First-principles data

ε-Cu3Sn (space group Pmmn, orthorhombic), +1.6% (001) biaxial strain, out-of-plane dimension fixed | optB86b-vdW | density of states within about 0.2 eV of the Fermi energy 0.268 states/eV per atom
trigonal Hf2TiS2Se4 (space group P-3m1, trigonal) | LDA | density of states within about 0.2 eV of the Fermi energy 0.199 states/eV per atom
hexagonal CuZnAs (space group P6_3mc, hexagonal), +2.4% (11-20) biaxial strain, out-of-plane dimension fixed | PBEsol | density of states within about 0.2 eV of the Fermi energy 0.118 states/eV per atom | strain energy per atom 10.01 meV per atom | ⟨σ_∥⟩ (tension positive) 3.606 GPa
TiNb4 (space group R-3m) | HSE06 | density of states within about 0.2 eV of the Fermi energy 1.067 states/eV per atom